DFT results

Task: estimate the GGA-PBEsol result for Cu<sub>2</sub>Lu [Imma, #74] (remark: not checked against measurements).
Answer: aa component of the squared intraband plasma frequency, (ħω_p,aa)² 35.5 eV², squared Drude plasma frequency (ħω_p)² along b 19.0 eV² and cc component of the squared intraband plasma frequency, (ħω_p,cc)² 16.9 eV²

Task: estimate the r2SCAN+SOC result for tetragonal MoB (remark: not checked against measurements).
Answer: aa component of the squared intraband plasma frequency, (ħω_p,aa)² 34.5 eV² and cc component of the squared intraband plasma frequency, (ħω_p,cc)² 22.8 eV²